At the r²SCAN level, an In atom (bonded to 5 O and 1 H; to 5 O without the defect; 1.83 Å from the defect) at interstitial H (charge -1; as H on metal; nearest metals In at 1.7 Å, In at 1.8 Å, In at 2.7 Å, Zn at 3.4 Å and Zn at 3.6 Å) in indium zinc oxide (amorphous, 5 In per 1 Zn) (remark: such values missed their lab check, which had only other elements; a learned potential made the glass; usually not the lowest form at this charge) shows a C_Q (e²qQ/h) of ¹¹⁵In of 206 MHz and an EFG asymmetry parameter η of 0.82.